Crystal	System	Method	Remark	Quadrupole coupling C_Q of ⁷¹Ga [MHz]	Field-gradient asymmetry η
low-density amorphous structure of InGaZnO4 at 5.24 grams per cubic centimetre	Ga atom (bonded to 4 O at 1.82 to 1.91 Å), defect-free, quenched sample 1	r2SCAN	such values missed their lab check; a learned potential made the glass	20.7	0.25